Computed values

Crystal  Symmetry  Case  Method  Remark  Result
MoCoGa  I4mm  -  PET-OMat-S (machine-learned potential)  -  single-crystal elastic constant C44 124.5 GPa; polycrystalline Poisson's ratio ν (Hill average) 0.302; longitudinal acoustic velocity (polycrystalline average) 5.648 km s⁻¹; aggregate shear-wave velocity V_S 3.006 km s⁻¹; θ_D^el 421.5 K
BaFeS2O8  P-3  neutral missing O atom (V_{O}) (3-fold site), 36-atom supercell  PBEsol+DMFT  -  largest lasting magnetic moment of any d shell in the paramagnetic regime 3.865 μB; largest instantaneous d-electron local moment 3.883 μB
kotulskite (palladium monotelluride)  -  -  TM  -  N(E) within ~0.2 eV of E_F 0.531 states/eV per atom; mean magnitude of the group velocity on the Fermi surface 5.637 10⁵ m/s
(11-20) Ru3RhCo3 surface  R3m  5.2 Å thin film  DFT (r2SCAN)  doubtful  surface energy 2.64 J m⁻²